According to PBEsol, a V(Si)× center in rhombohedral Co3 Ge1 Ni1 Si3 (R3) (simulation box of 32 atoms) has an average outward movement of the atoms coordinating the defect site of -0.013 angstrom and a largest atomic shift in the host crystal of 0.142 angstrom.